Simulation summary

a-InGaZnO (In:Ga:Zn = 10:1:1), Ga atom (with a share of the trapped electrons; neighbours O at 1.85, 1.90 and 1.94 Å; nearest metal Ga at 2.67 Å; 1.68 Å from the defect) at an O vacancy (charge 0; the missing O was bonded to 2 Ga and 1 Zn; nearest metals Ga at 1.5 Å, Ga at 1.7 Å, Zn at 2.1 Å, Ga at 3.2 Å and In at 3.5 Å) by r²SCAN (remark: a learned potential made the glass; it may ionize in a larger cell) -> gain of s electrons in the atom's sphere (relative to the same atom without the defect) 0.10